DFT results

compound; system; theory; remark; result
the gas-phase reaction Zn(C2H5)Cl → ZnHCl + C2H4; -; transition-state theory on ωB97M(2)//PBE0-D3(BJ) with Lindemann falloff; the same calculation in ωB97M-V missed its lab check on main-group rates; log10 of the rate constant in s⁻¹ at 300 °C in 100 Pa of N2 -7.4
non-crystalline Hf2Si2O5N2; reaction Si-O + H2O → Si-OH + H-O of one molecule with one Si-O bond, at one 1.7 Å bond picked as typical, with the attacked Si bonded to 3 O and 1 N, and the leaving O to 2 Si and 1 Hf at angles of 121° and 127° to the bond; transition-state theory on r2SCAN+rVV10; "not checked against measurements; a learned potential made the glass; other bonds change too; may be several orders of magnitude too high; the search is unsure in glasses with a metal; includes the molecule's move from another atom, where it may react more easily; no tunnelling or back reaction"; log10 of the reaction rate constant k in s⁻¹ at 25 °C, starting from the molecular precursor state beside the bond -19.8
gas-phase reaction Zn(N(CH3)2)(C2H5) → ZnH(N(CH3)2) + C2H4; -; transition-state theory on CCSD(T)//PBE0-D3(BJ) with Lindemann falloff; the same calculation in ωB97M-V missed its lab check on main-group rates; log10 of the rate constant in s⁻¹ at 300 °C in 100 Pa of N2 -6.4
inward transport of nitrogen atoms at the (0001)-oriented ruthenium surface; the most weakly bound atom of an adsorbed layer of 10.5 N atoms/nm² (6 per cell), with the others left on the surface, from its most stable site on the surface to that up to 2.15 Å deep; rev-vdW-DF2 + harmonic transition-state theory; "not checked against measurements; metastable, as a structure with two adatoms bonded lies lower"; "log₁₀[k(200 °C)/s⁻¹] -7.2; log₁₀[k(300 °C)/s⁻¹] -3.7; log₁₀[k(400 °C)/s⁻¹] -1.2"
a-Si:H with 10 at.% H (H12Si108 model); reaction Si-Si + H2O → Si-OH + H-Si of one molecule with one Si-Si bond, at one 2.43 Å bond picked for a low transition state and for a low product, with the attacked Si bonded to 4 Si, and the leaving Si to 4 Si at angles of 62°, 91° and 119° to the bond; transition-state theory on r2SCAN+rVV10; "not checked against measurements; a learned potential made the glass; may be several orders of magnitude too high; the highest of 2 saddles; no tunnelling or back reaction"; log10 of the reaction rate constant k in s⁻¹ at 25 °C, starting from the molecular precursor state beside the bond 2.9
out-diffusion of hydrogen at the (111) face of rhodium; the most weakly bound atom of an adsorbed layer of 10.6 H atoms/nm² (6 per cell), with the others left on the surface, from its most stable site 2.15 to 4.3 Å deep to that up to 2.15 Å deep, no tunneling; RPBE + harmonic transition-state theory on rescaled rev-vdW-DF2 geometries and vibrations; not checked against measurements; "log₁₀[k(200 °C)/s⁻¹] 7.7; log₁₀[k(300 °C)/s⁻¹] 8.6; log₁₀[k(400 °C)/s⁻¹] 9.2"
gas-phase reaction IrO2 → Ir + O2; -; transition-state theory on CCSD(T)//PBE0-D3(BJ) with Lindemann falloff; "the same calculation in ωB97M-V missed its lab check on main-group rates; the saddle lies below the separated products; a large T1 diagnostic; the program warned about an electronic state; spin-orbit coupling is treated only roughly"; log10 of the rate constant in s⁻¹ at 300 °C in 100 Pa of N2 -34.5
the gas-phase reaction Al(CH3)F2 → AlF + CH3F; -; transition-state theory on r2SCAN-D4//PBE0-D3(BJ) with Lindemann falloff; "the same calculation in ωB97M-V missed its lab check on main-group rates; the program warned about an electronic state"; log10 of the rate constant in s⁻¹ at 300 °C in 100 Pa of N2 -25.0